With LAK with a full core hole on r²SCAN geometries, we obtain for an O atom (of a hydroxyl; neighbours In at 2.14 Å (which has 6 O), In at 2.25 Å (6 O), In at 2.30 Å (6 O); H at 0.989 Å; 0.99 Å from the defect) at interstitial H (charge +1; as a hydroxyl; nearest metals In at 2.4 Å, In at 2.6 Å, In at 2.7 Å, In at 2.8 Å and In at 3.1 Å) in amorphous 10:1:1 indium-gallium-zinc oxide (1 eV broadening applied, energy calibrant: measured ZnO peak) (remark: not checked against measurements; a learned potential made the glass) a peak cross-section of the O K-edge absorption (1st of 3 peaks) of 1.13 Mb, a peak cross-section of the O K-edge absorption (2nd of 3 peaks) of 0.91 Mb and a peak cross-section of the O K-edge absorption (3rd of 3 peaks) of 0.81 Mb.
With RPBE on r²SCAN+rVV10 geometries, we obtain for wurtzite Al0.75Y0.25N(0001) sandwiched between short-circuited Hf(0001) electrodes (8 cation monolayers, zigzag-chain minority-cation order, hcp Hf epitaxially strained to the film, single-domain state) (remark: the same calculation in HSE06 missed its lab check; the electrode is strained by up to 5.0%; an interface reacted; a band edge may be pinned at the Fermi level) an electron barrier (interface that the polarization points away from) of 0.24 eV, an electron barrier (interface that the polarization points toward) of 0.78 eV, a hole barrier (interface that the polarization points away from) of 2.61 eV and a hole barrier (interface that the polarization points toward) of 2.08 eV.
With RPBE on rescaled rev-vdW-DF2 geometries, we obtain for interstitial F in the subsurface of Si-terminated IrSi(011) (b < a < c setting, least strongly bound F of an adlayer of 5.1 nm⁻² (4/cell), others kept on the surface, lowest-energy site at 2.15 to 4.3 Å depth) (remark: the same calculation in rev-vdW-DF2 missed its lab check on pure metals; a whole plane shifted sideways, so it may depend on the slab's size) an energy relative to F on the surface of 4.81 eV.
With PBEsol, we obtain for a single Pd adatom on bare anatase TiO2(101) (remark: the same calculation in r2SCAN+rVV10 missed its lab check on barriers) a hopping diffusion barrier in the easiest direction of 0.594 eV and a hopping diffusion barrier in the second easiest direction of 0.673 eV.
Calculations on a Si atom (bonded to 3 O at 1.61 to 1.67 Å and 1 Si at 2.38 Å; 1.4 Å from the defect's centre; 0.9 Å into the amorphous SiO2 from the interface) at an O vacancy (charge 0; 1.9 Å into the amorphous SiO2 from the interface) in a stack of monoclinic HfO2(001) on amorphous SiO2 with HSE06 ΔSCF (remark: atoms' shifts narrowly missed their lab check; one small model of the interface; the frozen core made Si's shifts 12% too large in test molecules) yield a core-level Si 2p binding-energy shift (relative to the mean line inside the amorphous SiO2 without the defect) of -1.36 eV.
With ωB97M-V//r²SCAN+rVV10, we obtain for the reaction Al* + 3 F* + 2 Hacac(g) → Al vacancy + AlF(acac)2(g) + 2 HF(g) at a top Al atom (originally bonded to 6 F) on (01-12) surface of α-AlF3 at its hexacoordinate site (cell area 1.92 nm²) (remark: r2SCAN+rVV10 missed its lab check on which materials etch) an overall reaction energy per atom removed of 4.34 eV.
With r²SCAN+rVV10, we obtain for a free-standing (001) film of 6 cation layers cut from monoclinic (P21/c) Hf0.5Zr0.5O2 (Hf and Zr in alternate planes, 2×1 cell, bare, doped with 1 N for O and 1 F for O per 53 Å² cell, dopants in the second cation layer at the face with the lower vacuum level before doping) (remark: not checked against measurements) a mean change on doping in the bond vectors of cation layer 1 (counted from the face with the higher vacuum level before doping) of 0.00 Å, a mean change on doping in the bond vectors of cation layer 2 (counted from the face with the higher vacuum level before doping) of 0.00 Å, a mean change on doping in the bond vectors of cation layer 3 (counted from the face with the higher vacuum level before doping) of 0.01 Å, a mean change on doping in the bond vectors of cation layer 4 (counted from the face with the higher vacuum level before doping) of 0.04 Å, a mean change on doping in the bond vectors of cation layer 5 (counted from the face with the higher vacuum level before doping) of 0.13 Å and a mean change on doping in the bond vectors of cation layer 6 (counted from the face with the higher vacuum level before doping) of 0.08 Å.
With r²SCAN on HSE06 geometries, we obtain for the Mg-B pair (Mg_Si–B_C) in 4H-SiC (space group P63mc, no. 186) (4H polytype, charge 0, spin 1/2, on the hexagonal site of Si and the quasi-cubic site of C, about C1 symmetry, nucleus: Si with 4 C at 1.86 to 1.89 Å, 1.86 Å from the atom with the most spin, the higher in isotropic coupling's size of 2 such) (remark: this charge is never the stable one) a net spin on the atom (in its Voronoi cell) of 0.002 electrons.
Calculations on an In atom (with a share of the trapped electrons; neighbours O at 2.23, 2.24, 2.28, 2.36 and 2.45 Å; nearest metal Zn at 2.61 Å; 3.31 Å from the defect) at interstitial H (charge -1; as a hydroxyl; nearest metals Ga at 2.3 Å, Ga at 2.5 Å, Ga at 2.5 Å, Ga at 2.9 Å and In at 3.3 Å) in amorphous In-Ga-Zn oxide (In:Ga:Zn = 1:4:1) with r2SCAN (remark: a learned potential made the glass; metals trap two of the electrons, and in HSE06 such forms are almost never as stable as charge +1; includes a lasting rearrangement of the glass) yield a gain of s electrons in the atom's sphere (relative to the same atom without the defect) of 0.15.
Calculations on Ga-doped MgZnO2 (Pmc2₁) with 3.12% of the Mg sites replaced by Ga (6.6×10²⁰ cm⁻³) (long-range-ordered alloy, regularly spaced neutral dopants, constrained to the pristine r2SCAN cell, no SO coupling) with LAK on r²SCAN geometries (remark: not checked against measurements) yield a band velocity relative to the undoped band's (corrected for the array's band folding, at the Fermi surface) of 0.99, a spectral weight kept by the unfolded band (at the Fermi surface) of 95 %, a share of the band on Ga (at the Fermi surface) of 3.0 % and a share of the band on the replaced atom before doping (at the Fermi surface) of 0.3 %.
With HSE06 ΔSCF on r²SCAN+rVV10 geometries, we obtain for an O atom (bonded to C) of intact adsorbed CO on bare In0.5Ga0.5As (110) substrate (adsorbate coverage of 0.69 per nm²) (remark: not checked against measurements; the alloy is an ordered stand-in; less sure, as electrons probably drifted into a level that the hole pulls down) a core-level O 1s binding-energy shift (relative to O bonded to C in gaseous CO) of -3.23 eV.
Calculations on the reaction Zr-O-H* + GaMe3 → Zr-O-GaMe2* + CH4 (next cycle's ligand exchange; following O-H* + ZrCl4 → O-ZrCl3* + HCl and then O-ZrCl3* + H2O → O-ZrCl2(OH)* + HCl and then O-ZrCl2(OH)* + H2O → O-ZrCl(OH)2* + HCl and then O-ZrCl(OH)2* + H2O → O-Zr(OH)3* + HCl; the grafted Zr is bonded to one O and one OH of the surface) on (101) face of α-cristobalite (SiO2) bearing 4.9 single silanols (≡Si–OH) per square nanometre (simulation cell of area 1.63 nm²) with transition-state theory on rev-vdW-DF2//r²SCAN+rVV10 (remark: r2SCAN+rVV10 missed its lab check on barriers) yield a log10 of the rate constant of crossing the barrier in s⁻¹ (from the adsorbed state, 300 °C) of 7.1 and a log10 of the rate constant of crossing the barrier in s⁻¹ (from the adsorbed state, 400 °C) of 7.9.
Calculations on Hg substituting for Ge in argutite (GeO2) (M_tot = 2 μ_B at q = 0, M_tot = 1 μ_B at q = -1) with r²SCAN + one-dimensional multiphonon theory with HSE06 coupling (remark: other routes probably dominate; such values missed their lab check badly, and real capture can be far faster) yield a direct multiphonon capture cross-section at 300 K (hole capture at charge -1) of 1e-21 cm².
With optB88-vdW//rev-vdW-DF2, we obtain for SiCl3I(ads) → SiCl3(ads) + I(ads) on C54-TiSi2(131) (Si/Ti termination, a < b < c) (remark: the same calculation in rev-vdW-DF2 missed its lab check; an adsorbate has partly split; it probably has a faster way to split) an activation barrier from the adsorbed reactant of 0.20 eV.
With rev-vdW-DF2, we obtain for CH3CCHC(CH3)O adsorbed on Al/Ru-terminated RuAl(110) (remark: this method missed its lab check) a formation energy (against CH4(g), H2O(g) and H2(g)) of 3.63 eV.
Calculations on the reaction Pt(acac)2(g) + 19/2 O2(g) → Pt(s) + 6 CO2(g) + 4 CO(g) + 7 H2O(g) (acac: acetylacetonate) with ωB97M-V with measured sublimation enthalpies (remark: this method missed its lab check) yield a reaction enthalpy at 298 K of -39.41 eV.
With HSE06 (partly with r²SCAN force constants) + T-matrix and Boltzmann transport, we obtain for Pt substituting for Al in α-Al2O3 (q = -3, Pt relaxed off-site, no electron–phonon scattering, defect density 1e20 cm⁻³) (remark: the same calculation in r2SCAN missed its lab check on dopants that give free carriers; the defect's scattering is probably a little low) a mean phonon-defect scattering rate from the force-constant change alone (2 THz) of 8.2 ns⁻¹, a mean phonon-defect scattering rate from the force-constant change alone (3 THz) of 50 ns⁻¹, a mean phonon-defect scattering rate from the force-constant change alone (4 THz) of 200 ns⁻¹, a mean phonon-defect scattering rate from the force-constant change alone (6 THz) of 380 ns⁻¹, a mean phonon-defect scattering rate from the force-constant change alone (8 THz) of 290 ns⁻¹ and a mean phonon-defect scattering rate from the force-constant change alone (12 THz) of 300 ns⁻¹.
With r²SCAN on HSE06 geometries, we obtain for the C-C pair (C_N–C_N) in BN (space group F-43m, no. 216) (charge +1, spin 1/2, about C2v symmetry, nucleus: N with 4 B at 1.54 to 1.57 Å, 2.43 Å from the atom with the most spin, mean of 2 alike) (remark: in a test radical the isotropic part was over 25% off the all-electron value) an isotropic ¹⁴N hyperfine coupling a of 10.3 MHz and an axial ¹⁴N hyperfine coupling b (A∥ = a + 2b) of 4.01 MHz.
Calculations on the reaction Rh(Me-amd)(CO)2* → Rh(Me-amd)(CO)* + CO* on Rh(111) precovered with 11.4 Al per nm² (1.57 nm² cell, Me-amd: N,N'-dimethylacetamidinate) with RPBE//rev-vdW-DF2 (remark: the layer has a lower arrangement that the search missed; the barrier may be far too high, as the path may not begin at the reactant's lowest pose; the surface itself rearranges; the search may have missed a lower arrangement of the layer; only an estimate, as no saddle converged; it binds differently on the clean surface) yield an energy of the transition state less that on the clean surface, both relative to the gas of -0.45 eV.
Calculations on the gas-phase transition state leading from IrCl3 and N2H4 to the oxidative-addition product Ir(NH2)2Cl3 (2-step reaction in the singlet state, step 2) with ωB97X-D3(BJ) yield a N-N distance (bond that the reaction breaks) of 1.42 Å, a N-N Mayer bond order (bond that the reaction breaks) of 1.10, a Ir-N distance (shorter bond that the reaction forms) of 1.95 Å, a Ir-N Mayer bond order (shorter bond that the reaction forms) of 0.82, a Ir-N distance (longer bond that the reaction forms) of 2.66 Å and a Ir-N Mayer bond order (longer bond that the reaction forms) of 0.08.
Calculations on TiB2 (space group P6/mmm) (AlB2-type structure, in shear on (0001) along [1-100], other stresses relaxed) with RPBE (remark: the same calculation in r2SCAN missed its lab check) yield an ideal shear strength (first peak of the true stress) of 42.6 GPa.
With r²SCAN on PBEsol geometries, we obtain for fluorine atoms inserted at random interstitial positions in Ta (space group Im-3m, no. 229) (defect-to-lattice-site ratio 6.0:100) a rough share of the projected density of states at the Fermi level (on Ta) of 100 % and a rough share of the projected density of states at the Fermi level (on F) of 0.0 %.
Calculations on the reaction AlH(N(CH3)2)* → Al(N(CH3)2)* + H* on Al/Cu-terminated θ-CuAl2(101) with rev-vdW-DF2 yield a Al-H distance in the transition state (breaking bond) of 2.47 Å, a magnitude of the transition state's imaginary frequency (rigid slab) of 574 cm-1, a net Bader charge on the adsorbate in the transition state of -0.23 e and a zero-point correction to the forward barrier of -0.05 eV.
With r²SCAN ΔSCF on r²SCAN+rVV10 geometries, we obtain for a Cl atom (bonded to Si; one of 4 alike) of intact adsorbed Si2Cl6 on bare AlN (10-10) substrate (adsorbate coverage of 1.08 per nm²) (remark: its lab check passed, but had no case like this; at best metastable, as a reacted form is lower) a core-level Cl 2p3/2 binding energy (from the vacuum level of the adsorbate-free surface, calibrated to one measured line) of 205.93 eV.